First-principles data

zinc-blende cadmium monosulfide, indium-for-cadmium substitution (InCd) / r²SCAN with HSE06 band edges (remark: further charges may be stable) / transition level above valence band (+1/0): 2.08 eV / transition level below conduction band (+1/0): 0.03 eV [experiment: CdS (P63mc): defect level below the conduction band = 0.03 eV (for In, donor, Cd site), defect level below the conduction band = 27 meV (for In, donor, from fit to carrier concentration versus temperature, temperature-dependent Hall effect)]
PbS₀.₃₇₁Te₀.₆₂₉ in #225, configurationally random alloy / r²SCAN+rVV10 / mixing energy: 33.3 meV/atom / interaction parameter: 0.286 eV per shared site / density: 7.93 g/cm³ / volume above Vegard's law: 0.9 %
zircon-type ZrSiO₄, hydrogen interstitial defect (Hᵢ) / hybrid DFT (HSE06) / metastable transition level above valence band (+1/0): 5.81 eV / metastable transition level below conduction band (+1/0): 0.64 eV / metastable transition level above valence band (0/-1): 3.63 eV / metastable transition level below conduction band (0/-1): 2.82 eV
wurtzite zinc monosulfide, copper-for-zinc substitution (CuZn), at the defect's most favorable μ limit / r²SCAN with HSE06 band edges (remark: further charges may be stable) / formation energy with Fermi level at valence band top (charge 0): 0.26 eV / formation energy with Fermi level at valence band top (charge -1): 1.76 eV
Zr6NiAs2 in P-62m, (0001) surface, ending in Zr3As2 over Zr3Ni and, on the other side, ending in Zr3Ni over Zr3As2 / DFT (r2SCAN) / mean surface energy: 1.87 J/m² / mean tensile surface stress averaged over directions: 2.0 N/m
rubidium chloroplatinate (Rb₂PtCl₆) in #225, platinum self-interstitial (Ptᵢ) / r²SCAN+rVV10 with HSE06 band edges (remark: further charges may be stable) / transition level above valence band (0/-1): 2.40 eV / transition level below conduction band (0/-1): 0.76 eV / transition level above valence band (-1/-2): 2.73 eV / transition level below conduction band (-1/-2): 0.43 eV
L12 TiPt₃, dilute Cu dopant / DFT (r2SCAN) (remark: it replaces Ti; with a chemical potential of -3.2 eV for the replaced atom) / heat of solution from its element: -1.30 eV
delta-tungsten mononitride in #187, dilute vanadium-for-tungsten substitution / DFT (r2SCAN) (remark: with a chemical potential of 0.0 eV for the replaced atom) / heat of solution from its element: -2.89 eV
(001)-oriented Cu₃POSe₃ surface in #8, terminated by a half layer of Cu, with 2 Se beneath, from the bulk band edges / hybrid DFT (HSE06) / electron affinity: 3.5 eV
(112)-oriented Ba₂InGa₃Al₄ surface in #115, GaAl-terminated, with Ba₂InGaAl₂ beneath / DFT (r2SCAN) / surface energy: 0.7 J/m²
Hf₂Pd₂AlSb in #122, carbon-for-antimony substitution (CSb), at the defect's most favorable μ limit / r²SCAN with HSE06 band edges / formation energy with Fermi level in mid gap: 6.27 eV
ordered Mg₀.₈Zn₀.₂O in #12, aluminum-for-magnesium substitution (AlMg), 4i site at (0.2, 0, 0.8) / DD-RSH-CAM / transition level above valence band (+1/0): 7.26 eV / transition level below conduction band (+1/0): 0.04 eV